First-principles data

Formula & Space group & Theory & Resistivity times mean free path along worst axis [×10⁻¹⁶ Ω m²] \\
\hline
monoclinic Au$_{2}$PtSr$_{8}$ & C2/m & r²SCAN & 49.6 \\